formula	space group	theory	remark	result
monoclinic ZrTeS₄	P2/m	PET-OMat-S+D3(BJ) (machine-learned potential)	-	Hill-averaged shear modulus G_H 21.59 GPa; VRH Young's modulus 53.54 GPa; Voigt-Reuss-Hill Poisson ratio ν_VRH 0.240
orthorhombic Cs₂Mg₃SiAs₄	C222	PET-OMat-S (machine-learned potential)	-	Hill-averaged shear modulus G_H 15.78 GPa; VRH Young's modulus 38.49 GPa; maximum phonon frequency at Γ (simulation cell) 353.6 cm⁻¹; Voigt-Reuss-Hill Poisson ratio ν_VRH 0.220; polycrystalline longitudinal sound velocity 3.412 km/s; transverse elastic wave velocity in the polycrystal 2.044 km/s
orthorhombic Rh-Ag-Cu compound RhAgCu₂	Pmm2	PET-OMAD-S (machine-learned potential)	-	Hill-averaged shear modulus G_H 49.33 GPa; VRH Young's modulus 134.7 GPa; Voigt-Reuss-Hill Poisson ratio ν_VRH 0.365; polycrystalline longitudinal sound velocity 4.701 km/s; transverse elastic wave velocity in the polycrystal 2.167 km/s; elastic Debye temperature θ_D 306.4 K
orthorhombic Sr-La-Ir compound SrLaIr	Cmcm	MACE-MPA-0 (machine-learned potential)	-	Hill-averaged shear modulus G_H 15.31 GPa; VRH Young's modulus 40.96 GPa; Voigt-Reuss-Hill Poisson ratio ν_VRH 0.337; polycrystalline longitudinal sound velocity 3.005 km/s; transverse elastic wave velocity in the polycrystal 1.488 km/s; elastic Debye temperature θ_D 154.2 K
trigonal lithium rhodium sulfide (LiRhS₂)	P-3m1	PET-MAD-S 1.6+D3(BJ) (machine-learned potential)	-	Hill-averaged shear modulus G_H 43.18 GPa; VRH Young's modulus 110.1 GPa; elastic stiffness c11 176.3 GPa; elastic stiffness c12 67.74 GPa; elastic stiffness c13 44.82 GPa; elastic stiffness c33 101.4 GPa
trigonal cobalt tin germanide (Co₂Sn₂Ge)	P-3m1	SevenNet-0 (machine-learned potential)	doubtful: it relaxed to a cell whose proportions differ from the given one's by over 8%	Hill-averaged shear modulus G_H 20.62 GPa; VRH Young's modulus 58.08 GPa; elastic stiffness c11 141.7 GPa; elastic stiffness c12 99.29 GPa; elastic stiffness c13 91.54 GPa; elastic stiffness c33 115.0 GPa
orthorhombic palladium platinum telluride (PdPtTe₂)	Pmmm	PET-OMat-S (machine-learned potential)	-	Hill-averaged shear modulus G_H 12.86 GPa; VRH Young's modulus 36.35 GPa; Voigt-Reuss-Hill Poisson ratio ν_VRH 0.413; polycrystalline longitudinal sound velocity 3.210 km/s; transverse elastic wave velocity in the polycrystal 1.236 km/s; elastic Debye temperature θ_D 138.3 K
monoclinic Fr₂K₂BrCl₃	Pm	PBEsol	-	Hill-averaged shear modulus G_H 7.22 GPa; VRH Young's modulus 18.65 GPa; maximum phonon frequency at Γ (simulation cell) 134.2 cm⁻¹; energy relative to the composition-weighted average of FrKCl₂ and FrKBr₂ in their R-3m forms 3.257 meV/atom; Voigt-Reuss-Hill Poisson ratio ν_VRH 0.291; polycrystalline longitudinal sound velocity 2.510 km/s